First-principles data

With DFT (LDA), we obtain for tin sesquioxide (C2/m) a volume of 14.7 Å³ per atom.